DFT results

Within r2SCAN+rVV10, SrCuO2 in #63 (+1% strain applied along the [010] axis) is found to have a density of states within about 0.2 eV of the Fermi level of 0.364 states/eV per atom, a spin polarisation near the Fermi level of -65.45 %, a largest spin moment on one atom of 0.564 μB, an energy relative to the unstrained cell of 0.543 meV/atom and a uniaxial stress, positive in tension of 1.322 GPa.
Within DFT (LDA), Ti2Se3 in #166 (uniaxial [11-20] strain of +2%, laterally clamped) is found to have a density of states within about 0.2 eV of the Fermi level of 0.868 states/eV per atom.
In3GaP2Sb2 in Pm (on the lattice of In3GaAs2Sb2) was studied in DFT-r2SCAN, where its density of states within about 0.2 eV of the Fermi level equals 0.076 states/eV per atom.
When DyHO2 (P21/m) is measured, the ordered moment is 9.4 μB (monoclinic, for Dy, 4.2 K). Within DFT-PBEsol, DyHO2 in P21/m is found to have a density of states within about 0.2 eV of the Fermi level of 1.614 states/eV per atom, a spin polarisation near the Fermi level of -100 % and a largest spin moment on one atom of 4.844 μB.
CaLaFe4Si4 in #123 (in the CaLaFe4Ge4 lattice) was studied in vdW-DF2, where its density of states within about 0.2 eV of the Fermi level equals 0.895 states/eV per atom.
GeMo2C2Sn in #119 was studied in DFT-HSE06, where its density of states within about 0.2 eV of the Fermi level equals 0.406 states/eV per atom.
Ni5SnS2 in I4/mmm was studied in DFT (LDA), where its density of states within about 0.2 eV of the Fermi level equals 0.688 states/eV per atom.
HfZrN2 in Pmmn was studied in AM05, where its density of states within about 0.2 eV of the Fermi level equals 0.305 states/eV per atom.
Within DFT-HSE06, scandium phosphide in #187 (+1.5% strain applied along the [11-20] axis) is found to have a density of states within about 0.2 eV of the Fermi level of 0.060 states/eV per atom.
VPdGa in #194 was studied in DFT-PBEsol (remark: not the ground state; doubtful), where its density of states within about 0.2 eV of the Fermi level equals 1.034 states/eV per atom.
Measurements on unstrained FeGe (hexagonal, P6/mmm) find an ordered moment of 1.7 μB (for Fe, neutron diffraction). Within rMS-RPBEl, hexagonal iron germanide (+1.6% strain applied along the [11-20] axis) is found to have a density of states within about 0.2 eV of the Fermi level of 0.655 states/eV per atom, a spin polarisation near the Fermi level of -40.03 % and a largest spin moment on one atom of 1.588 μB.
Within DFT-r2SCAN, WRu in Pm-3m is found to have a density of states within about 0.2 eV of the Fermi level of 1.095 states/eV per atom, a mean Fermi velocity of 4.969 10⁵ m/s, a spin polarisation near the Fermi level of 30.89 % and a largest spin moment on one atom of 0.769 μB.